First-principles data

Q: What does r2SCAN meta-GGA give for MnPd₅Zn₂ (space group I4/mmm, no. 139)?
A: The enthalpy of formation is -0.51 eV/atom.